W₂N (space group #194) / PET-OMAD-S (machine-learned potential) / lowest optical phonon frequency at Γ (imaginary shown as negative) 89.93 cm-1
Pd3Cu5 (space group Cmmm), +2.4% uniaxial strain along [001] / SevenNet-0 (machine-learned potential) (remark: doubtful: it relaxed to a cell whose proportions differ from the given one's by over 8%) / strain energy E_s 1.920 meV atom⁻¹ / uniaxial stress (+ tensile, − compressive) 1.955 GPa
Mo₃WS₄Se₄ (space group #1) / DD-PBE0 / calculated energy band gap 1.26 eV
Ba3Hf2S7 (space group I4/mmm) / PET-OMat-S (machine-learned potential) / lowest optical phonon frequency at Γ (imaginary shown as negative) 30.62 cm-1
Sr2InO4 (space group I4/mmm) / GGA-PBEsol (remark: without LO-TO splitting) / highest Γ-point phonon frequency 687 cm-1
CdHfO₃ (space group #148) / r²SCAN (remark: without LO-TO splitting) / highest Γ-point phonon frequency 655 cm-1
SrMgIn₂ (space group #225) / GGA-PBEsol / V/N 26.7 Å3/atom
FeVO₄ (space group #22), with the lattice vectors of FeNbO₄ / r2SCAN+rVV10 / magnetization M 0.00 Bohr magnetons per atom
Sc3InO6 (space group R-3) / MACE-MPA-0 (machine-learned potential) / enthalpy of formation -3.16 eV/atom
Ti₆Al₂C (space group #123) / GGA-PBEsol / DOS within ~0.2 eV of E_F 0.972 states/eV per atom / modulus of rigidity (Hill average) 85.49 GPa / aggregate Young's modulus Y (VRH) 212.7 GPa / C11 261.5 GPa / C12 81.08 GPa / C13 92.07 GPa
Ti₃Zn (space group #223) / HSE / lowest optical phonon frequency at Γ (imaginary shown as negative) 122.7 cm-1
hcp Cd (space group #194), -1.5% uniaxial strain parallel to [11-20] / optPBE-vdW / lowest optical phonon frequency at Γ (imaginary shown as negative) 16.78 cm-1